Computed values

When Na$_{2}$Al$_{2}$Sb$_{2}$O$_{7}$ in P-3 is calculated with r2SCAN, the formation enthalpy is -2.29 eV/atom.

When Na$_{3}$AuO in Pm-3m is calculated with r2SCAN+rVV10, the average volume per atom is 18.4 Å^3/atom.

We ran r2SCAN on SrRh$_{2}$Ge$_{2}$ in I4/mmm and found that its formation enthalpy is -0.85 eV/atom.

We ran PBE on TmPdPtSn in F-43m and found that its formation enthalpy is -0.92 eV/atom.

We ran r2SCAN+U on Sr$_{2}$Ni$_{2}$O$_{5}$ in Pbam and found that its largest site-resolved magnetic moment is 1.18 μ_B, its net magnetization is 0.21 T, its magnitude of the spin polarization at the Fermi level is 99 % and its FM stabilisation energy against the most favourable competing order is 21 meV per magnetic atom.

When LiFeNi$_{2}$ in Fm-3m is calculated with r2SCAN, the average volume per atom is 11.1 Å^3/atom.

When Gd$_{2}$CBr in P6$_{3}$/mmc is calculated with r2SCAN, the total magnetic moment per atom is 3.69 Bohr magnetons per atom.

When sodium tetratungstate (Na$_{2}$W$_{4}$O$_{13}$) in I4/mmm is calculated with r2SCAN+U, the formation enthalpy is -2.19 eV/atom. Experimentally, Na2W4O13 (P-1) has a formation enthalpy of -2.262 eV/atom.

We ran rev-vdW-DF2 on GeICl in P4mm and found that its average volume per atom is 33.4 Å^3/atom.

When UNI in P4/nmm is calculated with PBE, the formation enthalpy is -1.30 eV/atom.

When LiBe(SO4)F in C2221 is calculated with DD-r2SCANH, the calculated band-gap energy is 11.82 eV.

We ran r2SCAN on Fe4NiP in Cmmm and found that its total magnetic moment per atom is 1.81 Bohr magnetons per atom.